Computed values

| Formula | Space group | System | Functional | Remark | Computed band-gap energy [eV] |
|---|---|---|---|---|---|
| tetragonal Ru2Ni4Al2C | P4/mmm, #123 | - | DFT-HSE06 | - | 0.00 |
| trigonal MnMoIr6 | P-3m1, #164 | m/n superlattice, m = 2, n = 2 | DFT-PBEsol | - | 0.00 |
| cubic MgZnC | F-43m, #216 | m/n superlattice, m = 1, n = 1 | GW (G0W0 from HSE06) | - | 1.35 |
| VSe2H | - | sheet, two layers, parallel, Se over V | HISS | - | 1.97 |
| rhombohedral Hf4C2TeSe | R3m, #160 | m/n superlattice, m = 1, n = 1 | HSE03 | - | 0.00 |
| trigonal Ga2AlBP3Sb | P3m1, #156 | m/n superlattice, m = 2, n = 2 | DFT-r2SCAN | - | 0.00 |
| orthorhombic YCu2Ni2In | Imm2, #44 | m/n superlattice, m = 1, n = 1 | DFT (LDA) | - | 0.00 |
| PbSnSe2 | - | 2D form, two monolayers in the same orientation, lead above tin | r2SCAN+rVV10 | - | 0.00 |
| orthorhombic HfTiPd2Ni2Al2 | Pmn2_1, #31 | m/n superlattice, m = 2, n = 2 | r2SCAN+rVV10 | - | 0.00 |
| monoclinic Sr2FeCuO4 | C2/m, #12 | m/n superlattice, m = 2, n = 2 | DFT-HSE06 | not the ground state | 1.85 |
| monoclinic IrFe2Co2Ni | P2, #3 | m/n superlattice, m = 1, n = 1 | DFT-r2SCAN | - | 0.00 |
| hexagonal Hf6FeSe2 | P-62m, #189 | - | rVV10 | - | 0.00 |
| tetragonal MnFeNi4GaSi | P4/mmm, #123 | m/n superlattice, m = 1, n = 1 | vdW-DF-cx | - | 0.00 |
| monoclinic La2TeSO2 | C2/m, #12 | m/n superlattice, m = 4, n = 4 | DFT-HSE06 | - | 1.06 |
| monoclinic K2CAs2 | C2/m, #12 | - | AM05 | - | 1.42 |
| tetragonal Hg2SnGeAs2P2 | P-4, #81 | m/n superlattice, m = 2, n = 2 | SG4 | - | 0.00 |